Computed values

1. BiIn₂S₄ [P4/nnc]: r2SCAN+rVV10 energy above the convex hull 41 meV/atom, cohesive energy per atom 3.50 eV per atom, density ρ 4.98 g/cm^3, formation energy with SOC -0.593 eV per atom
2. B2 GdCu (111), Cu-terminated, with Gd beneath and, on the other side, Gd-terminated, with Cu beneath: DFT-r2SCAN mean E_surf 1.25 J/m², azimuthally averaged mean surface stress (tensile > 0) 1.3 N/m
3. In₂O₃, Ru diffusing interstitially, bixbyite, charge state +2: DFT-HSE06 (remark: At the highest saddle the closed shell isn't the lowest electronic state; If the spin changes on the way, to 2 unpaired electrons, the barrier in r2SCAN could be as low as 2.16 eV; this method missed its lab check) Em (3D) 2.89 eV
4. Ca₂Co₆P₅ (103) [I4/mmm], terminated by a half layer of P, with P and Co beneath: DFT-r2SCAN specific surface energy 1.43 J/m²
5. Fe₇Sn₈ (100) [P2/m], terminated by a half layer of Fe, with Sn beneath: DFT-r2SCAN tensile surface stress τ averaged over in-plane directions 0.8 N/m
6. low-temperature 4H-SrMnO₃ (001), SrO-terminated, with O and Mn beneath, from the bulk band edges: DFT-HSE06 valence band maximum below the vacuum level 5.35 eV
7. BaSi₂O₅ [Pnma], V_{Ba} center: r2SCAN with HSE06 band edges (-/2-) CTL above the VBM 2.52 eV, (-/2-) CTL below the CBM 4.09 eV
8. BaAg2MgV2O8 [P-3], F on O's site, site 2d at 1/3 2/3 0.98: r2SCAN with HSE06 band edges (remark: further charges may be stable) (+/0) CTL above the VBM 2.82 eV, donor ionization energy (+/0) 1.61 eV